Formula, Space group, Case, Functional, Remark, Result
reaction of H3O⁺(aq) with the SiO2 model cluster Si(OH)2F-OSi(OH)3 that hydrolyzes the Si–O bond, -, "3 additional explicit H₂O, etchant at 1 mol L⁻¹, associative reaction path", ωB97M-V/SMD//B3LYP-D4, "this method missed its lab check; in ωB97M-V/SMD it lies below a neighboring minimum, so is no barrier from that side; probably too high, as the hydronium must stay beside the bond", "Gibbs energy of the second transition state relative to the separated reactants (H transfer, 25 °C) 70.2 kJ/mol; Gibbs energy of the third transition state relative to the separated reactants (H transfer, 25 °C) 78.9 kJ/mol; Gibbs energy of the fourth transition state relative to the separated reactants (Si-O breaks, 25 °C) 74.2 kJ/mol"
the gas-phase dissociation GeMe2Cl2 → GeMeCl2 + CH3, -, -, ωB97M-V//ωB97X-D3(BJ), not checked against measurements, bond dissociation energy at 0 K 3.37 eV
low quartz (silica), -, "Ga–C defect pair (GaSi–CSi), charge -1, atom: C with 4 O at 1.33 to 1.43 Å, part of the defect", PBEsol ΔSCF on r2SCAN geometries, such values missed their lab check, core-level C 1s binding-energy shift (relative to C on Si's site at charge 0) -1.52 eV
SnCl4 + Al(CH3)3 → Sn(CH3)Cl3 + Al(CH3)2Cl (gas-phase ligand exchange), -, -, ωB97M-V//ωB97X-D3(BJ), not checked against measurements, "activation enthalpy at 298 K (from separated reactants, singlet path) -8.8 kJ/mol"
tetragonal (P42/nmc) HfO2 with Sc on 12.5% of the cation sites and Nb on 12.5% of the cation sites, -, "stress-free, one quasi-random Hf24Sc4Nb4O64 cell", r2SCAN, "the same calculation in r2SCAN+rVV10 missed its lab check; the tetragonal cell is distorted, and is tetragonal only on average", mean static permittivity (at fixed strain) 50.8; lowest principal static permittivity (at fixed strain) 18.6; middle principal static permittivity (at fixed strain) 46.8; highest principal static permittivity (at fixed strain) 87.1
Si(110) surface covered with adsorbed hydrogen, -, "reaction SnCl4(g) + H* → SnCl3* + HCl(g) (exchange with a surface group; the two bonds swap partners) at a surface Si atom, lateral cell area of 1.25 nm²", r2SCAN+rVV10, -, Sn-Si distance at the transition state (a bond that the reaction forms) 2.81 Å; Cl-H distance at the transition state (a bond that the reaction forms) 1.72 Å; Sn-Cl distance at the transition state (a bond that the reaction breaks) 2.63 Å; Si-H distance at the transition state (a bond that the reaction breaks) 1.79 Å; lower bound on the transition state's imaginary frequency 935 cm-1
rhombohedral yttrium oxyfluoride, "R-3m, No. 166", substitutional Na impurity at the Y site (NaY), HSE06, this charge state isn't settled, "distance from the Na atom to its nearest neighbour, F (charge +2) 2.14 Å; displacement of the Na atom from the lattice site (charge +2) 0.59 Å; distance from the Na atom to its nearest neighbour, F (charge +1) 2.18 Å; displacement of the Na atom from the lattice site (charge +1) 0.51 Å; distance from the Na atom to its nearest neighbour, O (charge 0) 2.13 Å; displacement of the Na atom from the lattice site (charge 0) 0.47 Å"
gaseous Fe(CO), -, name: carbonyliron, PBE0-D3(BJ)//ωB97X-D3(BJ), a ground state's spin is unsure; the neutral has a lower form, adiabatic ionization energy 6.71 eV